DFT results

At the transition-state theory on optB88-vdW//r2SCAN+rVV10 level, the reaction C2F3O2* + H2O → CF3COOH + OH* at a full inhibitor layer of CF3COOH (bound by CF3COOH + NH2* → C2O2F3* + NH3; 3.4 per nm²) on a-Si3N4 surface bearing 4.3 NH2 groups and 4.3 NH groups per nm² (1.16 nm² cell, gas at 10 Pa) (remark: r2SCAN+rVV10 missed its lab check on layers' densities and losses; its edge-sharing tetrahedra may be unusually reactive; one patch of a glass that a learned potential made; the slab has a lower form) shows an EA (Arrhenius) for volatile product desorption at 250 °C of 0.76 eV and a log10 of the desorption rate constant of the gaseous product in s⁻¹ at 250 °C of 9.5.
At the r2SCAN+rVV10 level, atomic F adsorbed on α-cristobalite SiO2(101) with 4.9 NH2 per nm² (coverage 0.61 per nm²) (remark: the surface is metastable, as it has a lower form; at best metastable, as a reacted form is lower in r2SCAN+rVV10) shows a surface preparation energy (distortion to the adsorption geometry) of 3.96 eV, an interaction energy of the strained adsorbate and surface in the distortion/interaction analysis of -5.76 eV, a change in nonlocal dispersion energy on adsorption of -0.10 eV, a ΔE_ZPE on adsorption of 0.07 eV and a highest-frequency harmonic mode of the adsorbate of 786 cm-1.
According to rev-vdW-DF2//r2SCAN+rVV10, the etch step *HfBr3 + HBr(g) → *HfBr3-Br + H (on 1 O) (HBr splitting its H-Br bond; once the site has reacted with 3 HBr) on clean surface of amorphous HfO2 (1.19 nm² cell) (remark: not checked against measurements; a higher saddle may lie on the way; a lower path may exist; a surface atom is also pulled from its site; one patch of a glass that a learned potential made; the saddle covers only a later part of the step; the saddle may be that of another motion) has an activation energy from the initial state of 0.01 eV, an energy of the transition state relative to the isolated reactants of -0.68 eV and an overall energy barrier (largest energy rise from any state to any later state) of 0.01 eV.
At the RPBE + transition-state theory with r2SCAN vibrations level, intermetallic AuAl (P2_1/m, No. 11) (stoichiometric crystal, cell with β = 92°) (remark: the same calculation in r2SCAN missed its lab check on diffusion in compounds; a lower path may exist) shows a Arrhenius activation energy at 300 °C of the net-transport (not tracer) diffusivity of whole formula units (across (001)) of 1.76 eV, a log10 of the net-transport (not tracer) diffusivity of whole formula units in cm²/s at 100 °C (across (001)) of -24.1, a log10 of the net-transport (not tracer) diffusivity of whole formula units in cm²/s at 300 °C (across (001)) of -15.8 and a log10 of the net-transport (not tracer) diffusivity of whole formula units in cm²/s at 400 °C (across (001)) of -13.5.
According to r2SCAN with semicore states, an O atom (bonded to 3 In at 2.11 to 2.17 Å) in non-crystalline In-Ga oxide of metal composition In:Ga = 3:1 (defect-free, quenched sample 4) (remark: such values missed their lab check; a learned potential made the glass) has a ¹⁷O quadrupole coupling constant (C_Q) of 3.80 MHz.
At the r2SCAN+rVV10 level, the band of the antisymmetric Ti-N stretch of NH bonded to three Ti (mixed with the skeletal bend at NH bonded to three Ti; 6 modes per cell) on TiN(111), with a full layer of NH in the places of the next N (0.9 nm² cell) (remark: an idealized termination) shows a mean bond distance of the stretching bonds of 2.030 Å and a k∥ (Cartesian, interatomic, along the bond) of 4.2 eV/Å².
According to r2SCAN ΔSCF, an In atom (neighbours O at 2.07, 2.12, 2.21, 2.23, 2.24 and 2.40 Å; nearest metal Ga at 3.03 Å; 2.66 Å from the defect) at interstitial H (charge +1; as a hydroxyl; nearest metals In at 2.7 Å, Ga at 2.9 Å, In at 2.9 Å, Ga at 3.2 Å and Ga at 3.3 Å) in amorphous 1:2:1 indium-gallium-zinc oxide (remark: not checked against measurements; a learned potential made the glass; includes a lasting rearrangement of the glass; without the cell's charged background, about 0.2 eV higher per unit of positive charge) has a core-electron binding energy shift ΔCEBE of In 3d from the In mean in the defect-free film of 0.04 eV.
According to r2SCAN+rVV10, the reaction O-H* + Mo(NtBu)2(NMe2)2 → O-Mo(NtBu)2(NMe2)* + HNMe2 (Mo(NtBu)2(NMe2)2 = bis(tert-butylimido)bis(dimethylamido)molybdenum) on amorphous MoO3 with 4.1 OH per nm² (a model of molybdenum's native oxide) (1.46 nm² cell) (remark: one patch of a glass that a learned potential made) has a final-state (FS) bond length of the new Mo–O bond of 2.00 Å.